Simulation summary

Within RPBE on rescaled r2SCAN geometries, F migration by the interstitial mechanism in ZrSi2 in Cmcm (remark: not checked against measurements) is found to have a classical energy barrier to three-dimensional migration (no ZPE) of 1.29 eV and a migration energy Em for three-dimensional diffusion including r2SCAN ZPE of 1.27 eV.

Within PBEsol on rescaled r2SCAN geometries, B diffusing interstitially in Nb4N3 in #139 (on the way B takes a site of N and pushes that atom out) (remark: not checked against measurements; a lower path may have been missed) is found to have a classical energy barrier to three-dimensional migration (no ZPE) of 4.93 eV and a migration energy Em for three-dimensional diffusion including r2SCAN ZPE of 4.90 eV.

I diffusing interstitially in tantalum nitride in #187 (at rest I takes a site of N and pushes that atom out) was studied in RPBE on rescaled r2SCAN geometries (remark: not checked against measurements; the small cell strains the interstitial, raising its energy; the small cell strains the saddle, raising its energy; a lower path may have been missed), where its classical energy barrier to three-dimensional migration (no ZPE) equals 6.67 eV and its migration energy Em for three-dimensional diffusion including r2SCAN ZPE equals 6.66 eV.

Within RPBE on rescaled r2SCAN geometries, Cl diffusing interstitially in tungsten carbide in #187 (at rest Cl takes a site of C and pushes that atom out) (remark: not checked against measurements; the small cell strains the interstitial, raising its energy; the small cell strains the saddle, raising its energy; a lower path may have been missed) is found to have a classical energy barrier to three-dimensional migration (no ZPE) of 4.52 eV and a migration energy Em for three-dimensional diffusion including r2SCAN ZPE of 4.51 eV.